| crystal | space group | method | result | measured |
|---|---|---|---|---|
| lonsdaleite (C) | - | r²SCAN | second-order elastic constant C44 485.9 GPa; maximum phonon frequency at Γ (simulation cell) 1328 cm-1; νH 0.064; longitudinal sound velocity vl (polycrystalline) 18.39 km s⁻¹; transverse acoustic velocity vT in polycrystalline form 12.55 km s⁻¹; Debye temperature (elastic) 2283 K | C (cubic, Fd-3m): transverse speed of sound 12.31 km/s (298 K, quasi-isotropic); C (diamond, 3-layer polytype, Fd-3m): Debye temperature 1860 K (calorimetric, fitted where Cm = half of 3R); C (diamond, Fd-3m): Poisson's ratio 0.07 (298 K), longitudinal speed of sound 18.3 km/s |
| BaAg₄As₂ | R3̄m | PET-OMat-S (machine-learned potential) | second-order elastic constant C44 11.19 GPa; νH 0.395; longitudinal sound velocity vl (polycrystalline) 3.170 km s⁻¹; transverse acoustic velocity vT in polycrystalline form 1.321 km s⁻¹; Debye temperature (elastic) 157.4 K | - |
| ScAl3 | R-3m | PET-OMAD-S (machine-learned potential) | second-order elastic constant C44 60.45 GPa; νH 0.199; longitudinal sound velocity vl (polycrystalline) 7.312 km s⁻¹; transverse acoustic velocity vT in polycrystalline form 4.484 km s⁻¹; Debye temperature (elastic) 574.6 K | ScAl3 (L1_2, Pm-3m): Poisson's ratio 0.22 (298 K) |
| InAl₂PSb₂ | P3m1 | PET-MAD-S 1.6 (machine-learned potential) | second-order elastic constant C44 25.61 GPa; νH 0.289; Vickers hardness HV from an empirical formula 4.085 GPa; longitudinal sound velocity vl (polycrystalline) 4.563 km s⁻¹; transverse acoustic velocity vT in polycrystalline form 2.486 km s⁻¹; Debye temperature (elastic) 271.8 K | - |
| CsOsF₆ | R3̄m | HISS | second-order elastic constant C44 3.46 GPa; maximum spin magnetic moment on a single atom 1.779 μB; νH 0.299; longitudinal sound velocity vl (polycrystalline) 2.033 km s⁻¹; transverse acoustic velocity vT in polycrystalline form 1.089 km s⁻¹; Debye temperature (elastic) 134.4 K | - |
| CuRh₂Zn | I4̄m2 | SevenNet-0 (machine-learned potential) | second-order elastic constant C44 76.74 GPa; νH 0.400; longitudinal sound velocity vl (polycrystalline) 5.066 km s⁻¹; transverse acoustic velocity vT in polycrystalline form 2.066 km s⁻¹; Debye temperature (elastic) 291.8 K | - |
| ZrWAg | P4/nmm | PET-OMAD-S (machine-learned potential) | second-order elastic constant C44 78.89 GPa; νH 0.351; longitudinal sound velocity vl (polycrystalline) 4.230 km s⁻¹; transverse acoustic velocity vT in polycrystalline form 2.024 km s⁻¹; Debye temperature (elastic) 259.4 K | - |
| LaAl₂Si₂ | P3̄m1 | PET-OMAD-S (machine-learned potential) | second-order elastic constant C44 43.98 GPa; νH 0.362; longitudinal sound velocity vl (polycrystalline) 5.168 km s⁻¹; transverse acoustic velocity vT in polycrystalline form 2.406 km s⁻¹; Debye temperature (elastic) 292.4 K | - |
| Li₂RhSb | F4̄3m | WC | second-order elastic constant C44 63.56 GPa; νH 0.323; longitudinal sound velocity vl (polycrystalline) 4.560 km s⁻¹; transverse acoustic velocity vT in polycrystalline form 2.333 km s⁻¹; Debye temperature (elastic) 315.0 K | - |
| ZrNbRu | I4mm | PET-MAD-S 1.6 (machine-learned potential) | second-order elastic constant C44 89.80 GPa; νH 0.262; longitudinal sound velocity vl (polycrystalline) 5.334 km s⁻¹; transverse acoustic velocity vT in polycrystalline form 3.028 km s⁻¹; Debye temperature (elastic) 383.3 K | - |
| RhNi₃Zn₄ | P4/mmm | PET-OMat-S (machine-learned potential) | second-order elastic constant C44 103.6 GPa; νH 0.342; longitudinal sound velocity vl (polycrystalline) 5.026 km s⁻¹; transverse acoustic velocity vT in polycrystalline form 2.462 km s⁻¹; Debye temperature (elastic) 354.7 K | - |
| Be₂Cd₃Te₅ | I4̄m2 | PET-OMat-S (machine-learned potential) | second-order elastic constant C44 23.33 GPa; νH 0.309; longitudinal sound velocity vl (polycrystalline) 3.526 km s⁻¹; transverse acoustic velocity vT in polycrystalline form 1.853 km s⁻¹; Debye temperature (elastic) 197.7 K | - |
| BiTeF | P6₃mc | SevenNet-l3i5+D3(BJ) (machine-learned potential) | second-order elastic constant C44 3.47 GPa; νH 0.397 | - |
| In5P2Sb3 | R3m | GGA-PBEsol | second-order elastic constant C44 20.43 GPa; νH 0.302; Vickers hardness HV from an empirical formula 3.386 GPa; longitudinal sound velocity vl (polycrystalline) 3.826 km s⁻¹; transverse acoustic velocity vT in polycrystalline form 2.038 km s⁻¹; Debye temperature (elastic) 216.3 K | - |
| Lu3Sb2S | P-3m1 | MACE-MPA-0 (machine-learned potential) | second-order elastic constant C44 59.24 GPa; νH 0.259; longitudinal sound velocity vl (polycrystalline) 3.761 km s⁻¹; transverse acoustic velocity vT in polycrystalline form 2.145 km s⁻¹; Debye temperature (elastic) 242.2 K | - |
| ZrTa₂Ga₄ | I4/mmm | MACE-MPA-0 (machine-learned potential) | second-order elastic constant C44 47.03 GPa; νH 0.297; longitudinal sound velocity vl (polycrystalline) 4.778 km s⁻¹; transverse acoustic velocity vT in polycrystalline form 2.565 km s⁻¹; Debye temperature (elastic) 331.1 K | - |